Calculated properties

* activated complex for oxygen diffusion into the silicon-terminated (021) face of ZrSi2, axes c < a < b, 1.6 O atoms/nm², between its most stable site up to 2.58 Å deep and that 2.58 to 5.16 Å deep: rev-vdW-DF2 max. host atom displacement 0.72 angstrom, host strain energy E_strain 1.25 eV
* the transition state for diffusion of O into the Ru(10-11) surface, 1.5 O atoms/nm², between its most stable site up to 2.15 Å deep and that 2.15 to 4.3 Å deep: rev-vdW-DF2 max. host atom displacement 0.55 angstrom, host strain energy E_strain 2.27 eV
* transition state for diffusion of O into the N-terminated ε-TaN(10-11) surface, the most weakly bound atom of an adsorbed layer of 4.8 O atoms/nm² (4 per cell), with the others left on the surface, between its most stable site on the surface and that up to 2.15 Å deep: rev-vdW-DF2 (remark: the saddle leads to a state with a displaced host atom; the saddle leads to a state with another adatom moved) largest shift in a host atom's position caused by all oxygen atoms in the cell 1.96 angstrom, E_strain of the host lattice (whole cell, due to all O atoms) 3.59 eV
* transition-state structure for O diffusing into the Rh(111) slab, the most weakly bound atom of an adsorbed layer of 14.2 O atoms/nm² (8 per cell), with the others left on the surface, between its most stable site on the surface and that up to 2.15 Å deep: rev-vdW-DF2 (remark: the saddle leads to a state with a displaced host atom) largest shift in a host atom's position caused by all oxygen atoms in the cell 1.42 angstrom, E_strain of the host lattice (whole cell, due to all O atoms) 3.07 eV
* transition state for N diffusion into Al/Rh-terminated RhAl(110), the most weakly bound atom of an adsorbed layer of 5.3 N atoms/nm² (4 per cell), with the others left on the surface, between its most stable site up to 2.15 Å deep and that 2.15 to 4.3 Å deep: rev-vdW-DF2 largest shift in a host atom's position caused by all nitrogen atoms in the cell 0.39 angstrom, E_strain of the host lattice (whole cell, due to all N atoms) 2.09 eV